Relaxed structures from a DFT study of the ligand transfer F* + SiCl4 → Cl* + SiFCl3, which hands Cl to a top Al atom (originally bonded to 2 O and 2 F) on fluorinated α-Al2O3(0001), with 10.2 F per nm²

They can include metastable forms and reference structures, such as a clean host or a free molecule. Learned potentials proposed many of the starting structures, and made any amorphous part.

A slab (Al56Cl4F28O70Si), relaxed in r2SCAN+rVV10 with the first 42 atoms held:
159
Lattice="12.5758 0 0 -6.2879 10.891 0 0 0 27.5" pbc="T T F"
F 8.126 1.446 6.001
F 3.639 3.002 6.001
F -0.848 4.56 6
F 7.23 6.113 6.001
F 2.74 7.672 6
F -1.755 9.225 6
F 6.331 10.783 6
Al 0.031 0.167 7.603
Al 8.114 1.724 7.604
Al 3.624 3.28 7.603
Al -0.867 4.836 7.604
Al 7.217 6.391 7.604
Al 2.726 7.947 7.604
Al -1.766 9.503 7.603
F 8.436 0.029 8.319
F 3.944 1.584 8.319
F -0.547 3.14 8.318
F 7.538 4.697 8.318
F 3.046 6.253 8.318
F -1.445 7.808 8.318
F 6.639 9.364 8.318
O 11.106 0.622 8.385
O 1.325 1.072 8.357
O 6.614 2.178 8.385
O 9.409 2.628 8.357
O 2.123 3.734 8.385
O 4.918 4.184 8.357
O -2.368 5.29 8.385
O 0.427 5.74 8.357
O 5.716 6.846 8.385
O -4.065 7.295 8.357
O 1.225 8.402 8.385
O 4.02 8.852 8.357
O -3.267 9.957 8.384
O -0.472 10.407 8.357
Al 5.508 1.033 9.221
Al 1.017 2.589 9.221
Al 9.102 4.145 9.221
Al 4.61 5.701 9.221
Al 0.118 7.257 9.221
Al -4.372 8.813 9.221
Al 3.712 10.369 9.221
Al 2.663 0.47 9.542
Al 10.747 2.026 9.542
Al 6.257 3.582 9.543
Al 1.763 5.137 9.544
Al -2.727 6.693 9.542
Al 5.358 8.249 9.541
Al 0.865 9.805 9.543
O 4.289 0.11 10.468
O 6.813 0.526 10.489
O 9.611 0.9 10.468
O -0.203 1.666 10.47
O 2.322 2.082 10.489
O 5.12 2.455 10.468
O 7.883 3.22 10.467
O 10.408 3.634 10.487
O 0.626 4.011 10.47
O 3.391 4.777 10.469
O 5.914 5.194 10.486
O 8.712 5.567 10.463
O -1.099 6.335 10.466
O 1.424 6.748 10.487
O 4.22 7.123 10.467
O 6.981 7.893 10.462
O -3.067 8.308 10.484
O -0.271 8.679 10.468
O 2.492 9.445 10.468
O 5.016 9.862 10.489
O -4.762 10.237 10.468
Al 0.014 0.011 11.296
Al 8.101 1.567 11.294
Al 3.609 3.121 11.295
Al -0.888 4.679 11.299
Al 7.202 6.236 11.294
Al 2.709 7.788 11.292
Al -1.783 9.343 11.296
Al 5.378 1.03 11.821
Al 0.882 2.588 11.822
Al 8.97 4.144 11.823
Al 4.482 5.696 11.821
Al -0.02 7.251 11.823
Al -4.506 8.812 11.817
Al 3.582 10.366 11.82
O 8.357 0.139 12.649
O 11.152 0.517 12.634
O 6.664 2.071 12.633
O 2.17 3.625 12.632
O 7.452 4.802 12.636
O -2.308 5.181 12.612
O 5.765 6.737 12.63
O 8.284 7.163 12.63
O 1.271 8.29 12.627
O 3.798 8.708 12.65
O -3.22 9.852 12.629
O -0.694 10.262 12.649
O 1.101 0.932 12.654
O 3.866 1.694 12.651
O 9.187 2.487 12.655
O -0.626 3.25 12.664
O 4.697 4.039 12.651
O 0.208 5.596 12.653
O 2.969 6.361 12.651
O -1.531 7.915 12.657
O 6.558 9.477 12.651
Al 2.73 0.569 13.578
Al 10.807 2.134 13.59
Al 6.333 3.683 13.585
Al 1.832 5.236 13.578
Al -2.682 6.78 13.594
Al 5.429 8.345 13.576
Al 0.931 9.903 13.57
Al 12.457 0.007 13.89
Al 7.968 1.562 13.888
Al 3.483 3.118 13.887
Al -1.024 4.679 13.893
Al 7.087 6.225 13.889
Al 2.58 7.781 13.883
Al -1.916 9.336 13.89
O 6.862 0.416 14.729
O 2.374 1.977 14.734
O 5.969 5.087 14.731
F 8.678 5.701 14.677
O 1.476 6.642 14.736
O -3.024 8.207 14.741
O 5.064 9.752 14.739
F 9.539 1.001 14.794
O -0.429 1.521 14.771
F 5.046 2.562 14.805
O 7.67 3.065 14.782
O 10.442 3.554 14.751
F 0.55 4.122 14.818
O 3.175 4.632 14.764
O -1.314 6.195 14.763
F 4.145 7.235 14.805
O 6.764 7.743 14.76
F -0.348 8.791 14.815
O 2.265 9.294 14.755
F -4.841 10.349 14.805
O -2.214 10.858 14.761
Al 5.367 0.866 15.525
Al 0.873 2.429 15.503
Al 4.471 5.543 15.51
Al -0.025 7.098 15.511
Al -4.525 8.648 15.52
Al 3.556 10.2 15.499
Al 8.95 3.923 15.628
F 9.562 2.55 17.047
F 8.536 4.814 16.959
F 0.849 2.652 17.12
F 4.443 5.812 17.118
F -0.039 7.325 17.127
F -4.557 8.946 17.123
F 3.491 10.44 17.112
Cl 5.391 1.158 17.572
Cl -1.396 4.568 18.431
Si 10.07 2.903 18.579
Cl 11.171 1.352 19.17
Cl 8.419 3.117 19.68

A slab (Al56Cl4F28O70Si), relaxed in r2SCAN+rVV10 with the first 42 atoms held:
159
Lattice="12.5758 0 0 -6.2879 10.891 0 0 0 27.5" pbc="T T F"
F 8.126 1.446 6.001
F 3.639 3.002 6.001
F -0.848 4.56 6
F 7.23 6.113 6.001
F 2.74 7.672 6
F -1.755 9.225 6
F 6.331 10.783 6
Al 0.031 0.167 7.603
Al 8.114 1.724 7.604
Al 3.624 3.28 7.603
Al -0.867 4.836 7.604
Al 7.217 6.391 7.604
Al 2.726 7.947 7.604
Al -1.766 9.503 7.603
F 8.436 0.029 8.319
F 3.944 1.584 8.319
F -0.547 3.14 8.318
F 7.538 4.697 8.318
F 3.046 6.253 8.318
F -1.445 7.808 8.318
F 6.639 9.364 8.318
O 11.106 0.622 8.385
O 1.325 1.072 8.357
O 6.614 2.178 8.385
O 9.409 2.628 8.357
O 2.123 3.734 8.385
O 4.918 4.184 8.357
O -2.368 5.29 8.385
O 0.427 5.74 8.357
O 5.716 6.846 8.385
O -4.065 7.295 8.357
O 1.225 8.402 8.385
O 4.02 8.852 8.357
O -3.267 9.957 8.384
O -0.472 10.407 8.357
Al 5.508 1.033 9.221
Al 1.017 2.589 9.221
Al 9.102 4.145 9.221
Al 4.61 5.701 9.221
Al 0.118 7.257 9.221
Al -4.372 8.813 9.221
Al 3.712 10.369 9.221
Al 2.662 0.47 9.542
Al 10.747 2.026 9.542
Al 6.256 3.581 9.543
Al 1.764 5.138 9.543
Al -2.727 6.693 9.542
Al 5.357 8.249 9.543
Al 0.866 9.805 9.543
O 4.289 0.11 10.467
O 6.813 0.526 10.488
O 9.61 0.9 10.467
O -0.203 1.666 10.467
O 2.322 2.082 10.487
O 5.119 2.456 10.467
O 7.882 3.222 10.468
O 10.406 3.637 10.487
O 0.627 4.012 10.467
O 3.391 4.778 10.468
O 5.915 5.194 10.488
O 8.711 5.567 10.466
O -1.1 6.334 10.467
O 1.424 6.749 10.487
O 4.221 7.123 10.468
O 6.983 7.89 10.468
O -3.068 8.305 10.487
O -0.271 8.679 10.467
O 2.492 9.445 10.468
O 5.017 9.861 10.488
O -4.763 10.235 10.467
Al 0.014 0.011 11.295
Al 8.1 1.566 11.297
Al 3.608 3.121 11.295
Al -0.884 4.678 11.295
Al 7.201 6.233 11.296
Al 2.709 7.789 11.295
Al -1.782 9.345 11.295
Al 5.377 1.031 11.821
Al 0.884 2.587 11.82
Al 8.97 4.142 11.822
Al 4.479 5.697 11.821
Al -0.016 7.254 11.821
Al -4.507 8.81 11.82
Al 3.579 10.366 11.821
O 11.152 0.516 12.629
O 1.102 0.929 12.646
O 3.864 1.696 12.648
O 6.663 2.071 12.63
O 2.17 3.627 12.628
O 4.696 4.041 12.65
O -2.318 5.186 12.623
O 5.763 6.738 12.631
O 8.286 7.155 12.647
O 1.271 8.292 12.626
O -3.221 9.85 12.627
O -0.695 10.264 12.647
O 8.355 0.139 12.651
O 9.187 2.485 12.651
O -0.626 3.253 12.651
O 7.457 4.806 12.65
O 0.205 5.598 12.65
O 2.967 6.363 12.652
O -1.527 7.918 12.652
O 3.797 8.708 12.651
O 6.558 9.475 12.653
Al 2.728 0.571 13.576
Al 10.813 2.13 13.582
Al 6.324 3.68 13.583
Al 1.831 5.237 13.58
Al -2.667 6.792 13.583
Al 5.422 8.35 13.582
Al 0.93 9.905 13.576
Al 12.456 0.007 13.889
Al 7.968 1.56 13.893
Al 3.478 3.116 13.888
Al -1.015 4.679 13.887
Al 7.07 6.23 13.89
Al 2.577 7.784 13.888
Al -1.915 9.341 13.889
O 6.854 0.42 14.732
O 2.368 1.977 14.73
O 10.447 3.546 14.724
O 5.962 5.088 14.735
O 1.469 6.644 14.735
O -3.024 8.203 14.736
O 5.06 9.759 14.738
F 9.53 1.003 14.81
O -0.421 1.525 14.757
F 5.046 2.564 14.798
O 7.667 3.074 14.768
F 0.548 4.125 14.81
O 3.169 4.631 14.761
F 8.644 5.685 14.779
O -1.32 6.193 14.763
F 4.142 7.234 14.811
O 6.762 7.746 14.764
F -0.35 8.794 14.803
O 2.267 9.3 14.755
F -4.841 10.351 14.802
O -2.218 10.859 14.757
Al 5.359 0.864 15.536
Al 0.869 2.429 15.513
Al 8.956 3.982 15.529
Al 4.461 5.536 15.518
Al -0.029 7.102 15.516
Al -4.524 8.657 15.517
Al 3.555 10.203 15.518
F 0.887 2.689 17.122
F 8.836 4.394 17.104
F 4.436 5.776 17.128
F -0.043 7.378 17.121
F -4.544 8.948 17.12
F 3.497 10.37 17.139
F 10.514 2.188 17.167
Cl 5.332 1.16 17.576
Si 10.624 2.219 18.76
Cl 11.902 0.773 19.314
Cl -1.273 4.037 19.28
Cl 8.778 1.885 19.481
